Within r2SCAN ΔSCF on r2SCAN+rVV10 geometries, an I atom (bonded to 3 Cu of the surface; one of 2 alike) of reacted I2 (split into 2 × I (on Cu)) on adsorbate-free Cu (111) facet (1.14 nm⁻² coverage) (remark: its lab check passed, but had no case like this; other products may be lower) is found to have a core-level I 3d5/2 binding energy (from the Fermi level, calibrated to one measured line) of 619.39 eV. An I atom (in I2Si; bonded to Si, and to Si of the surface; one of 2 alike) of reacted SiI4 (split into I2Si (on Si) and 2 × I (on Si)) on bare Si(100), with buckled dimers (p(2×2)) (coverage 0.85 per nm²) was studied in PBEsol ΔSCF on r2SCAN+rVV10 geometries (remark: its lab check passed, but had no case like this; other products may be lower), where its core-level I 3d5/2 binding energy (from the vacuum level of the adsorbate-free surface, calibrated to one measured line) equals 625.06 eV. Within r2SCAN ΔSCF on r2SCAN+rVV10 geometries, an I atom (in I3Si; bonded to Si; one of 3 alike) of reacted SiI4 (split into I3Si (on Ru) and I (on Ru)) on 1 ML H(fcc)/Ru(0001) (0.99 nm⁻² coverage) (remark: its lab check passed, but had no case like this; other products may be lower) is found to have a core-level I 3d5/2 binding energy (from the Fermi level, calibrated to one measured line) of 619.22 eV. Within PBEsol ΔSCF on r2SCAN+rVV10 geometries, an I atom (in HfI2; bonded to Hf; one of 2 alike) of the adsorbed product of the step O-H* + O-HfI3* → (O)2HfI2* + HI (earlier: HfI4 binds at O-H and loses I as HI) on am-SiO2 with a surface OH concentration of 4.1 per nm² (0.69 nm⁻² coverage) (remark: its lab check passed, but had no case like this; one small patch, and a learned potential made the glass; the surface is metastable, as it has a lower form; the product may have lower forms) is found to have a core-level I 3d5/2 binding energy (from the vacuum level of the adsorbate-free surface, calibrated to one measured line) of 625.82 eV. Within RPBE ΔSCF on r2SCAN+rVV10 geometries, an I atom (bonded to H, and to 2 Ru of the surface) of intact adsorbed HI on bare RuAl(110) (coverage 1.00 per nm²) (remark: its lab check passed, but had no case like this; at best metastable, as a reacted form is lower) is found to have a core-level I 3d5/2 binding energy (from the Fermi level, calibrated to one measured line) of 620.97 eV. An I atom (in I3Si; bonded to Si, and to Al of the surface; one of 2 alike) of reacted SiI4 (split into I3Si (on Al and O) and I (on Al)) on bare α-Al2O3(0001) (coverage 0.73 per nm²) was studied in PBEsol ΔSCF on r2SCAN+rVV10 geometries (remark: its lab check passed, but had no case like this; other products may be lower), where its core-level I 3d5/2 binding energy (from the vacuum level of the adsorbate-free surface, calibrated to one measured line) equals 625.94 eV. An I atom (bonded to Hf of the surface; accepting an H bond from O) of reacted HfI4 (split into HfI3 (on Hf and O) and I (on Hf)) on hydroxylated (-111) face of monoclinic-phase HfO2 bearing 2.3 terminal and 2.3 bridging OH groups per square nanometer (0.76 nm⁻² coverage) was studied in r2SCAN ΔSCF on r2SCAN+rVV10 geometries (remark: its lab check passed, but had no case like this; other products may be lower), where its core-level I 3d5/2 binding energy (from the vacuum level of the adsorbate-free surface, calibrated to one measured line) equals 623.38 eV. Within r2SCAN ΔSCF on r2SCAN+rVV10 geometries, an I atom (bonded to Hf, and to Mo of the surface) of intact adsorbed HfI4 on Mo(110), with half a layer of O in threefold hollows (2×1) (coverage 0.89 per nm²) (remark: its lab check passed, but had no case like this) is found to have a core-level I 3d5/2 binding energy (from the Fermi level, calibrated to one measured line) of 619.64 eV. An I atom (bonded to 3 Ir of the surface; accepting an H bond from O) of reacted HI (split into I (on Ir) and H (on O)) on Ir(111), with a quarter layer of O in fcc hollows (2×2) (coverage 0.98 per nm²) was studied in r2SCAN ΔSCF on r2SCAN+rVV10 geometries (remark: its lab check passed, but had no case like this; other products may be lower), where its core-level I 3d5/2 binding energy (from the Fermi level, calibrated to one measured line) equals 619.72 eV. An I atom (in I3Ti; bonded to Ti; one of 2 alike) of reacted TiI4 (split into I3Ti (on Ni) and I (on Al and Ni)) on bare NiAl(110) (coverage 1.08 per nm²) was studied in RPBE ΔSCF on r2SCAN+rVV10 geometries (remark: its lab check passed, but had no case like this; other products may be lower), where its core-level I 3d5/2 binding energy (from the Fermi level, calibrated to one measured line) equals 619.62 eV. Within PBEsol ΔSCF on r2SCAN+rVV10 geometries, an I atom (in H7HfIN3Si; bonded to Si) of the adsorbed product of the step Hf-N-H* + SiH2I2 → Hf-N-SiH2I* + HI (earlier: HfCl4 binds at N-H and loses Cl as HCl, then NH3 replaces the grafted group's Cl with NH2, releasing HCl (three times)) on (0001) surface of β-Si3N4 with NH2 and NH coverages of 6.0 and 6.0 nm⁻² (0.67 nm⁻² coverage) (remark: its lab check passed, but had no case like this; the product may have lower forms) is found to have a core-level I 3d5/2 binding energy (from the vacuum level of the adsorbate-free surface, calibrated to one measured line) of 623.95 eV.